Within r²SCAN, a (10-11)-oriented surface of Cu2Ir3 (space group R-3m, no. 166) (slab thickness = 9.2 Å) is found to have a nearest-neighbor distance averaged over all atoms of 2.544 angstrom, a height difference between the highest and lowest nuclei in the film of 8.219 angstrom and a shortest interatomic distance of 2.497 angstrom.
A (110) thin film of ZnSr2Ba (~8 Å thick, indexed on the ordered crystal's axes, outermost Ba replaced by K) was studied in PBEsol, where its nearest-neighbor distance averaged over all atoms equals 3.535 angstrom, its height difference Δz between the highest and lowest atoms equals 7.031 angstrom and its nearest-neighbor distance between a substituted site and the rest of the film equals 4.436 angstrom.